With r²SCAN, we obtain for AuMo<sub>4</sub>Ta<sub>5</sub> (P4/mmm) a unscreened plasma energy of free electrons of 4.60 eV, a least unscreened plasma energy over polarisations of 3.89 eV, a lowest plasmon of 14.81 eV, a plasmonic quality −ε1/ε2 at 633 nm of 0.11, a sunlight absorbed by an opaque piece of 38 % and a daylight through a 10 nm film of 21 %.

Calculations on MgCrSe2 (P4/mmm) with r²SCAN yield a unscreened plasma energy of free electrons of 3.43 eV, a lowest plasmon of 1.60 eV, a width of clear window above plasmon of 0.65 eV, a sunlight absorbed by an opaque piece of 64 %, a daylight through a 10 nm film of 87 % and a width of hyperbolic range of 0.00 eV.

Calculations on AlGaPd<sub>2</sub>Sr (P4/nmm) with r²SCAN yield a unscreened plasma energy of free electrons of 5.01 eV, a least unscreened plasma energy over polarisations of 3.16 eV, a lowest plasmon of 11.79 eV, a plasmonic quality −ε1/ε2 at 633 nm of 1.3, a sunlight absorbed by an opaque piece of 26 % and a daylight through a 10 nm film of 39 %.

In the lab, Cu (Fm-3m) shows a plasma energy of 9.3 eV (optical constants). Calculations on hcp copper with r²SCAN yield a unscreened plasma energy of free electrons of 8.96 eV, a least unscreened plasma energy over polarisations of 8.88 eV, a lowest plasmon of 12.68 eV, an interband onset of 1.16 eV, a plasmonic quality −ε1/ε2 at 633 nm of 0.84 and a sunlight absorbed by an opaque piece of 22 %.

Calculations on RhCa<sub>2</sub>Ge (Amm2) with r²SCAN yield a unscreened plasma energy of free electrons of 3.53 eV, a least unscreened plasma energy over polarisations of 1.65 eV, a lowest plasmon of 7.87 eV, a plasmonic quality −ε1/ε2 at 633 nm of 0.38, a sunlight absorbed by an opaque piece of 46 % and a daylight through a 10 nm film of 33 %.

Calculations on AgPt<sub>4</sub>Sr<sub>2</sub>Si<sub>3</sub> (P-4m2) with r²SCAN yield a unscreened plasma energy of free electrons of 4.47 eV, a least unscreened plasma energy over polarisations of 3.28 eV, a lowest plasmon of 14.20 eV, a plasmonic quality −ε1/ε2 at 633 nm of 0.62, a sunlight absorbed by an opaque piece of 38 % and a daylight through a 10 nm film of 38 %.

Calculations on Sn<sub>4</sub>PtRh<sub>3</sub> (Pm) with r²SCAN yield a unscreened plasma energy of free electrons of 5.08 eV, a least unscreened plasma energy over polarisations of 3.28 eV, a lowest plasmon of 15.67 eV, a plasmonic quality −ε1/ε2 at 633 nm of 0.15, a sunlight absorbed by an opaque piece of 43 % and a daylight through a 10 nm film of 30 %.

With r²SCAN, we obtain for Ga<sub>2</sub>Ag (I4/mcm) a unscreened plasma energy of free electrons of 7.67 eV, a least unscreened plasma energy over polarisations of 7.29 eV, a lowest plasmon of 13.12 eV, a plasmonic quality −ε1/ε2 at 633 nm of 1.2, a sunlight absorbed by an opaque piece of 19 % and a daylight through a 10 nm film of 14 %.